Calculated properties

formula	system	method	remark	result
β-Si₃N₄(0001) with 6.0 × 10¹⁴ F/cm² and 6.0 × 10¹⁴ NH/cm²	etch step H(g) → H (on the site's own Si), with the surface's N-Si parted (the first reaction of H• near the Si-N back bond (to *NH) of (*N)2(*NH)SiF), in-plane cell area of 1.50 nm²	r²SCAN+rVV10	this method missed its lab check on barriers; a lower path may exist; another bond may react more easily; semilocal DFT tends to lower or remove radicals' barriers; the saddle may be that of another motion	energy barrier from the adsorbed reactants to the transition state 1.32 eV; transition-state energy relative to the separated reactants 1.21 eV; reverse activation barrier 0.14 eV; overall energy barrier (largest rise from any state to a later one) 1.32 eV
otherwise clean GaN(101̄0), one In in the nearest like top site (not bonded to the site)	reaction CH3* + H* → CH4(g) (recombinative desorption) at two bonded surface atoms (Ga-CH3 and N-H), surface supercell of 1.32 nm²	ωB97M-V//r²SCAN+rVV10	r2SCAN+rVV10 missed its lab check on barriers	barrier height 2.62 eV; E_b,rev referenced to the adsorbed products 1.15 eV
Ge(111):H with one H per top Ge	etch step (*Ge)GeH2F + H(g) → *Ge• + GeH3F(g) (H• breaking the last Ge-Ge back bond), cell area 1.25 nm²	HSE06-D3(BJ)//r²SCAN+rVV10 with a ωB97M-V cluster correction	r2SCAN+rVV10 missed its lab check on barriers; semilocal DFT tends to lower or remove radicals' barriers	intrinsic activation energy (relative to the adsorbed reactant) 0.27 eV; transition-state energy relative to the separated reactants 0.31 eV; reverse barrier height referenced to the adsorbed products 1.55 eV; overall activation energy with desorption included, taken as the largest climb from any state to a later one 0.31 eV
bare Ta(110)	reaction NH2* → NH* + H* (ligand's decomposition on a metal; following NH3 → NH2* + H), 1.23 nm² cell	RPBE//r²SCAN+rVV10	not checked against measurements	barrier height 0.21 eV; barrier for the reverse reaction 1.73 eV